{"formula": "tetragonal Li2AcPuF8", "sg": "I-4", "xc": "r2SCAN+U", "energy above hull [meV/atom]": 64, "density [g/cm³]": 6.31}
{"formula": "tetragonal CaLa2Ta2N6", "sg": "I4/mmm", "xc": "r2SCAN meta-GGA", "bulk modulus [GPa]": 146}
{"formula": "monoclinic La2Cr2C3", "sg": "C2/m", "xc": "r2SCAN meta-GGA", "band centre from the Fermi level (filled shells, C 2p) [eV]": -3.32}
{"formula": "monoclinic NaMnFeS3", "sg": "P21/m", "xc": "r2SCAN meta-GGA", "states at the Fermi level per eV per atom of its element (Mn 3d)": 0.37, "states at the Fermi level per eV per atom of its element (Fe 3d)": 0.17, "states at the Fermi level per eV per atom of its element (S 3p)": 0.20}
{"formula": "KCaCrF6", "sg": "P-31c", "xc": "r2SCAN+U", "electrons per atom (filled shells, K 3p)": 6.0, "band centre from the valence band top (filled shells, K 3p) [eV]": -11.00, "electrons per atom (filled shells, Cr 3d)": 3.9, "band centre from the valence band top (filled shells, Cr 3d) [eV]": -1.95, "electrons per atom (filled shells, F 2p)": 5.7, "band centre from the valence band top (filled shells, F 2p) [eV]": -3.39}
{"formula": "Sr2Pd3Sn", "sg": "R-3m", "xc": "r2SCAN meta-GGA", "mean Bader basin volume (Sr) [Å³]": 18.5, "mean Bader basin volume (Pd) [Å³]": 23.6, "mean Bader basin volume (Sn) [Å³]": 24.1}
{"formula": "rhombohedral CaNiSc4O8", "sg": "R3m", "xc": "r2SCAN+U", "gap slope with pressure [meV/GPa]": -6.2, "calculated gap slope with log volume [eV]": 0.95, "calculated least direct gap slope with log volume [eV]": 0.84, "log moment slope with log volume": 0.01, "hydrostatic bulk modulus [GPa]": 153}
{"formula": "monoclinic Ba6CuIn2N", "sg": "C2/m", "xc": "r2SCAN meta-GGA", "mean Bader charge (Ba) [e]": 1.10, "mean Bader charge (Cu) [e]": -0.99, "mean Bader charge (In) [e]": -1.89, "mean Bader charge (N) [e]": -1.84}
{"formula": "rhombohedral Na2MnSnCl6", "sg": "R3", "xc": "r2SCAN+U+rVV10", "field gradient Vzz (Mn) [×10²¹ V/m²]": 0.29, "field gradient's asymmetry (Mn)": 0.00, "quadrupole coupling size (Mn) [MHz]": 2.30, "highest NQR line (Mn) [MHz]": 0.691, "field gradient Vzz (Sn) [×10²¹ V/m²]": 0.86, "field gradient's asymmetry (Sn)": 0.06}
{"formula": "LaCuSi3", "sg": "I4mm", "xc": "r2SCAN meta-GGA", "volume [Å³/atom]": 18}
{"formula": "ScCu3Zn6", "sg": "P21/c", "xc": "r2SCAN meta-GGA", "states at the Fermi level per eV per atom of its element (Sc 3d)": 1.10, "states at the Fermi level per eV per atom of its element (Cu 3d)": 0.082, "states at the Fermi level per eV per atom of its element (Zn 3d)": 0.008}
{"formula": "La5AlSe4", "sg": "I4/m", "xc": "r2SCAN+rVV10", "wavelength (dip in reflectance) [nm]": 400, "reflectance (dip in reflectance) [%]": 19}